We ran HSE06 on a F6 Mg1 Mn2(0001) slab in R-3, rhombohedral (10.1 Å thick film) and found that its calculated bandgap is 5.17 eV.

When N1 Si1 Zr3 in Cmcm, orthorhombic is calculated with HSEsol, the calculated bandgap is 0.00 eV.

We ran r2SCAN+rVV10 on the (101) surface of Mn3Ni2 in P4/mmm (10.8 Å film) and found that its calculated bandgap is 0.00 eV.

When an In1 Y2 Zn1(110) slab in Fm-3m, cubic (12.8 Å thick film) is calculated with WC, the calculated bandgap is 0.00 eV.

When an Al1 B1 P2(100) slab in Pmn21, orthorhombic (5.2 Å thick film) is calculated with HSE06, the calculated bandgap is 1.30 eV.

We ran rev-vdW-DF2 on a Ca1 In1 Mg1(100) slab in P4/nmm, tetragonal (13.3 Å thick film) and found that its calculated bandgap is 0.00 eV.

When an Al2 As1 In1 P2(010) slab in Cm, monoclinic (8.0 Å thick film) is calculated with HSE06, the calculated bandgap is 2.08 eV.

We ran r2SCAN on a Co4 In5 Ni1(110) slab in P4/mmm, tetragonal (6.5 Å thick film) and found that its calculated bandgap is 0.00 eV.

When As2 Os3 in P-3m1, trigonal is calculated with HSE06, the calculated bandgap is 0.00 eV.

When a P1 Pt1 S1(001) slab in P213, cubic (5.8 Å thick film) is calculated with sX-LDA, the calculated bandgap is 0.00 eV.

When chalcopyrite Ga0.5Al0.5As is calculated with LDA, the calculated bandgap is 1.15 eV.

We ran r2SCAN+D3(BJ) on a 2D form of S1 Se7 Sn3 V1 in Cm, monoclinic (1 ML) and found that its calculated bandgap is 0.00 eV.

When an In6 Pd2 Rh1(11-20) slab in P-3m1, trigonal (4.5 Å thick film) is calculated with HSE06, the calculated bandgap is 0.00 eV.

We ran PBEsol on the (0001) surface of Mg2YAs2 in P-3m1 (13.7 Å film) and found that its calculated bandgap is 0.00 eV.

We ran HSE06 on an Ir1 Ni5(010) slab in Cm, monoclinic (7.6 Å thick film) and found that its calculated bandgap is 0.00 eV.

When a Ca1 Co1 Ir1 Si2(100) slab in I-4m2, tetragonal (7.9 Å thick film) is calculated with r2SCAN, the calculated bandgap is 0.00 eV.